Simulation summary

When free holes in ZrSnO<sub>3</sub> (space group R-3) is calculated with HSE06 + SOC, the thermopower at 600 K for a doping level of 1e+18 cm⁻³ is 509 μV K⁻¹, the thermopower at 600 K for a doping level of 1e+19 cm⁻³ is 313 μV K⁻¹ and the thermopower at 600 K for a doping level of 1e+20 cm⁻³ is 136 μV K⁻¹.
We ran r²SCAN on ZnTaO3F (space group P-1) (at 300 K) and found that its median group velocity of heat-carrying phonons along the direction of lowest thermal conductivity is 1.3 km/s and its median lifetime of phonons carrying heat along the worst-conducting direction is 3.2 ps.
When BaGeB<sub>2</sub>S<sub>6</sub> (space group P1) is calculated with r²SCAN, the NLO coefficient d<sub>powder</sub> is 16.7 pm/V, the largest nonlinear optical coefficient d with fundamental and second harmonic polarised in the same direction is 26.0 pm/V and the Miller's delta is 0.158 pm/V.
We ran r2SCAN+rVV10 on MgGa<sub>2</sub>Se<sub>2</sub>S<sub>2</sub> (space group R-3m) and found that its E<sub>form</sub> is -1.0 eV per atom.